DFT results

| Compound | Symmetry | Case | Method | Remark | Result |
|---|---|---|---|---|---|
| Pt3PdSi2Ge2 | Pm | 1 + 1 superlattice | r²SCAN | - | density of states within about 0.4 eV of the Fermi level 0.247 states/eV per atom |
| VWSeSTe2 | #156 | 2 + 2 superlattice | PBE+D3(BJ) | - | density of states within about 0.4 eV of the Fermi level 0.362 states/eV per atom; spin polarisation near the Fermi level -25.07 %; largest spin moment on one atom 0.742 μB |
| Nb3Au | Pm-3n | - | PBE | - | density of states within about 0.4 eV of the Fermi level 1.196 states/eV per atom |
| PtNiFe4B6 | #38 | 1 + 1 superlattice | LDA | doubtful: the average over energy may be far from the value at the Fermi level itself, and can even change the other way | density of states within about 0.4 eV of the Fermi level 0.634 states/eV per atom; spin polarisation near the Fermi level -26.32 % |